Simulation summary

Calculations on Ga2Al3BN6 [P3m1, No. 156] with PBE yield an electron band mass of 0.29 m₀. Calculations on CaCdSi2O6 [C2/c, No. 15] with PBEsol yield an electron band mass of 0.42 m₀. Calculations on Lu2YAlO6 [I4/m] with PBE yield an electron band mass of 0.37 m₀. With PBE, we obtain for Sr2MnO4 [I4/mmm, No. 139] (+0.8% biaxial strain in the (001) plane) (remark: doubtful) an electron band mass of 0.38 m₀. Calculations on ordered GaP0.4As0.6 [Cm, No. 8] (+4.5% uniaxial strain along [100]) with PBEsol yield an electron band mass of 0.04 m₀. With r²SCAN, we obtain for cubic perovskite RbPbCl3 [Pm-3m, No. 221] (at 0.5 GPa) an electron band mass of 0.27 m₀. With PBEsol, we obtain for a sheet of SnS (+1.5% biaxial strain in its plane) an electron band mass of 0.17 m₀. With PBE, we obtain for Sr2HfTiO6 [I4/m, No. 87] (on the lattice of Sr2HfZrO6) (remark: doubtful) an electron band mass of 0.84 m₀. Calculations on MgCdSnO3 [P3m1, No. 156] with PW91 (remark: doubtful: the gap is so narrow that the bands may be inverted) yield an electron band mass of 0.35 m₀. Calculations on Ga3AlPAs3 [Amm2] (+1.6% uniaxial strain along [010]) with LDA yield an electron band mass of 0.06 m₀. With r²SCAN, we obtain for ordered Hf0.75Ti0.25O2 [Pm-3m, No. 221] an electron band mass of 1.76 m₀. With r2SCAN+rVV10, we obtain for Pb4SSe2Te [Pm, No. 6] an electron band mass of 0.34 m₀. With LDA, we obtain for Sc8AlInN10 [P2/m, No. 10] (+4.5% biaxial strain in the (001) plane, other dimensions held) (remark: doubtful: the gap is so narrow that the bands may be inverted) an electron band mass of 0.34 m₀. With r2SCAN+rVV10, we obtain for InGaZnO4 [R3m, No. 160] (+0.8% biaxial strain in the (0001) plane) an electron band mass of 0.22 m₀. In experiments on unstrained InGaZnO4 (amorphous), the electron mass is 0.34 m_e. Calculations on Sb3B4N7 [Cm] (at 2 GPa) with LAK yield an electron band mass of 0.29 m₀. With rev-vdW-DF2, we obtain for WMoSe3Te [P3m1, No. 156] (-2.25% uniaxial strain along [11-20], other dimensions held) (remark: doubtful) an electron band mass of 0.50 m₀. With PBE, we obtain for PbCaZr2O6 [I-42m, No. 121] (remark: doubtful) an electron band mass of 0.51 m₀. Calculations on NaLi3H8N4 [C2] (at 4.5 GPa) with PBE yield an electron band mass of 0.53 m₀. Calculations on Y6ScInN8 [C2/m, No. 12] (+3% uniaxial strain along [100]) with PBEsol yield an electron band mass of 0.26 m₀. With PBE, we obtain for ordered Hf0.4Zr0.6O2 [R-3m, No. 166] an electron band mass of 1.05 m₀. With PBE, we obtain for Sc2InGaO6 [R3] (+1.5% biaxial strain in the (0001) plane) an electron band mass of 0.43 m₀. Calculations on ordered InP0.375As0.625 [P2, No. 3] with r²SCAN yield an electron band mass of 0.03 m₀. Calculations on GeSi6C7 [R3m, No. 160] (-0.5% uniaxial strain along [11-20]) with PBE (remark: doubtful) yield an electron band mass of 0.42 m₀. With PBE, we obtain for PbGa2O4 [Cc, No. 9] (-0.75% biaxial strain in the (001) plane) an electron band mass of 1.00 m₀. Calculations on GaBS2 [P-6m2] with LDA yield an electron band mass of 0.46 m₀. Calculations on BaInAs [P3m1] with PBEsol yield an electron band mass of 0.43 m₀. With PBE, we obtain for zinc-blende AlP (+2.4% uniaxial strain along [110]) (remark: doubtful: the result may have an error that comes from the set-up or the analysis) an electron band mass of 0.35 m₀. Calculations on Al2B3N5 [C2] (-3% biaxial strain in the (001) plane) with PBEsol yield an electron band mass of 0.39 m₀. With PBE+D3(BJ), we obtain for RbPbI2Br [Pmmm, No. 47] (at 2 GPa) an electron band mass of 0.31 m₀. With GLLB-SC, we obtain for Ga5AlP6 [P3m1] (-0.5% uniaxial strain along [1-100]) (remark: doubtful) an electron band mass of 0.37 m₀. Calculations on CrOCl [P2/c, No. 13] with rev-vdW-DF2 (remark: doubtful) yield an electron band mass of 2.49 m₀. With LDA, we obtain for W2Mo2S3Se5 [P3m1, No. 156] (-2% biaxial strain in the (0001) plane) an electron band mass of 0.49 m₀.